First-principles data

* ScCuCoGa (space group No. 216): SevenNet-0 (machine-learned potential) lowest optical phonon frequency at Γ (imaginary shown as negative) 88.38 1/cm